Computed values

Task: estimate the LDA result for GeSSe [P3m1].
Answer: enthalpy of formation -0.25 eV/atom

Q: What does PBE give for Mg4MnO5 [R-3m] (remark: doubtful)?
A: The mh* (harmonic average over directions) is 4.591 m_e.